crystal, space group, case, theory, result
TiRh2Al8, Immm, "Co substituting for Rh, 1 in 6", r2SCAN meta-GGA, mean density of states in a window of roughly ±0.4 eV centred on EF 0.351 states/eV per atom
CaInF6 (001), Fm-3m, 8.6 Å film, HSE06 hybrid DFT, electron work function 11.2 eV